PBEsol run on rhombohedral Cs2Rb2HgSb2 (#166), constrained to the Cs2K2HgSb2 lattice finished: average nearest-neighbor distance ⟨d_NN⟩ = 3.290 angstrom, Rb-site bond length averaged over the 12 nearest neighbours = 4.120 angstrom